DFT results

Calculations on gaseous BCl2(O2CH)⁺ (doublet, cation of: dichloro(formato)borane) with ωB97X-D3(BJ) yield a largest ∠Cl–B–O of 178 deg and an O–B–O angle of 56 deg.